Simulation summary

strained cells' stresses (r2SCAN+rVV10) predicts that BiHgBaNa (space group F-43m, No. 216) (temperature: 300, bands: hse06, carriers: holes, doping: 19) has a longitudinal modulus, as AMSET was given it of 43 GPa.
strained cells' stresses (r2SCAN) predicts that ordered Li3HfZr2.5Ti0.5Ni4In3Pb (space group Cm, No. 8) (temperature: 300, bands: hse06, carriers: electrons, doping: 19) has a longitudinal modulus, as AMSET was given it of 212 GPa.
strained cells' stresses (r2SCAN) gives InAgTeSe (space group I2_12_12_1, No. 24) (temperature: 900, bands: hse06, carriers: holes, doping: 19) a longitudinal modulus, as AMSET was given it of 63 GPa.
strained cells' stresses (r2SCAN) gives kesterite ZnCu2SiTe4 (temperature: 900, bands: hse06, carriers: holes, doping: 19) a longitudinal modulus, as AMSET was given it of 94 GPa.
strained cells' stresses (r2SCAN+rVV10) gives NaAlSbAs3 (space group Pnma) (temperature: 600, bands: hse06, carriers: electrons, doping: 19) a longitudinal modulus, as AMSET was given it of 65 GPa.
strained cells' stresses (r2SCAN) gives AgCuP4 (space group P2_1/c, No. 14) (temperature: 600, bands: hse06, carriers: holes, doping: 19) a longitudinal modulus, as AMSET was given it of 145 GPa.
strained cells' stresses (r2SCAN+rVV10) gives GaCd2AgTe4 (space group I-42m, No. 121) (temperature: 300, bands: hse06, carriers: electrons, doping: 19) a longitudinal modulus, as AMSET was given it of 66 GPa.
strained cells' stresses (r2SCAN+rVV10) predicts that Na2AuSb (space group Cmcm) (temperature: 600, bands: hse06, carriers: electrons, doping: 19) has a longitudinal modulus, as AMSET was given it of 52 GPa.